[optB88-vdW on rev-vdW-DF2 geometries] bare Al(111), ordered monolayer of the carboxylic acid C12H22O2 (R-COOH → RCOO* + ½ H2, R = undec-10-enyl), 3.63 molecules per nm², 1 per cell (remark: not checked against measurements; noisy by about 0.05 eV): work function of the unfunctionalized surface = 4.23 eV
[optB88-vdW on rev-vdW-DF2 geometries] uncoated RuAl(110) substrate, ordered monolayer of the carboxylic acid C11H5F17O2 (R-COOH → RCOO* + ½ H2, R = 1H,1H,2H,2H-perfluorodecyl), Γ = 3.19 molecules nm⁻², 2/cell (remark: not checked against measurements; r2SCAN+rVV10's magnetism here may be an artefact; noisy by about 0.05 eV): work function of the unfunctionalized surface = 4.92 eV
[BEEF-vdW on rev-vdW-DF2 geometries] uncoated RuO₂(110) substrate, ordered monolayer of the sulfonic acid C12H26O3S (R-SO3H → RSO3* + H*, R = dodecyl, H* on a surface anion), Γ = 3.4 molecules nm⁻², 2/cell (remark: not checked against measurements; r2SCAN+rVV10's magnetism here may be an artefact): work function of the unfunctionalized surface = 5.79 eV
[rev-vdW-DF2] pristine (100) facet of Cu, ordered monolayer of the thiol C11H25NS (R-SH → RS* + ½ H2, R = 11-aminoundecyl), Γ = 4.51 molecules nm⁻², 2/cell (remark: not checked against measurements): work function of the unfunctionalized surface = 4.81 eV